- orthorhombic zinc silicon nitride, biaxially strained by +0.5% in the (001) plane: PBE+D3(BJ)+U hole mass (harmonic mean over directions) 1.203 m_e, energy relative to the unstrained cell 0.661 meV/atom, mean in-plane stress, positive in tension 2.306 GPa
- ordered Mg0.8Zn0.2S in I4/m: DFT-PBE (remark: doubtful) hole mass (harmonic mean over directions) 0.892 m_e
- lutetium(III) selenide (Lu2Se3) in R-3c, using the Lu2S3 cell parameters: DFT-r2SCAN hole mass (harmonic mean over directions) 0.329 m_e
- ordered CuAlS1.5Se0.5 in C2: vdW-DF-C09 hole mass (harmonic mean over directions) 0.560 m_e
- ordered InGa0.5Al0.5O3 in R3, biaxially strained by +1.5% in the (11-20) plane: DFT-PBEsol (remark: doubtful) hole mass (harmonic mean over directions) 1.775 m_e
- indium arsenate (InAsO4) in Cmcm: DFT (LDA) hole mass (harmonic mean over directions) 1.610 m_e
- AlGe2TaO6 in Fm-3m, at a pressure of 2.5 GPa: DFT-PBEsol hole mass (harmonic mean over directions) 0.411 m_e
- ordered Mg0.6Zn0.4S in Immm, -3% uniaxial strain parallel to [010]: DFT-PBEsol (remark: doubtful) hole mass (harmonic mean over directions) 0.674 m_e
- InGaAlAs3 in Cm, +0.5% uniaxial strain parallel to [001]: PBEsol+D3 hole mass (harmonic mean over directions) 0.108 m_e
- B12PbSn in P4/mmm, at 12 GPa: GLLB-SC (remark: doubtful) hole mass (harmonic mean over directions) 0.389 m_e
- Pb2AlNbO6 in P4/mmm: DFT-PBE hole mass (harmonic mean over directions) 0.476 m_e
- Sr3P4 in Fdd2: DFT-PBEsol (remark: doubtful) hole mass (harmonic mean over directions) 1.083 m_e